Calculations on the (114) surface of La5Ag3 [I4/mcm] with r2SCAN yield a surface energy per unit area of 0.83 J m⁻². With r2SCAN, we obtain for CsCl-type DyMg (remark: 4f levels left out) a calculated band gap E$_{g}$ of 0.00 eV.